Calculated properties

In2O3-Ga2O3-SnO2 glass (molar ratio 58.3:26.9:14.8); r2SCAN+rVV10 (remark: a learned potential made the glass); Cahill-Pohl minimum thermal conductivity at 300 K: 0.93 W/mK; high-temperature k_min from the Cahill model: 1.0 W/mK; longitudinal elastic wave speed: 5.10 km s⁻¹; transverse sound velocity: 2.57 km s⁻¹
Al0.73Hf0.27O0.7N0.62 glass; r2SCAN+rVV10 (remark: a learned potential made the glass; this method failed its lab check; its conductivities tend to be low); harmonic (Allen-Feldman) thermal conductivity at 100 K: 0.365 W/mK; harmonic (Allen-Feldman) thermal conductivity at 150 K: 0.572 W/mK; harmonic (Allen-Feldman) thermal conductivity at 200 K: 0.739 W/mK; harmonic (Allen-Feldman) thermal conductivity at 250 K: 0.867 W/mK; harmonic (Allen-Feldman) thermal conductivity at 400 K: 1.09 W/mK; harmonic (Allen-Feldman) thermal conductivity at 500 K: 1.16 W/mK
amorphous B58K28Si14 oxide; r2SCAN (remark: a learned potential made the glass); ε(0): 5.095
Al0.55Si0.45O1.28N0.3 glass; a learned potential; ρ: 2.747 g/cm3; number density of atoms: 81.782 atoms/nm³; mean cation coordination number: 4.197